We ran HSE06 on r2SCAN+rVV10 geometries on a B1-MgO/B1-ZnO (001) superlattice (2:1 cation layers per repeat, no external stress) (remark: not checked against measurements) and found that its E − [0.667 E(rs-MgO) + 0.333 E(wz-ZnO)] is 83.9 meV per formula unit.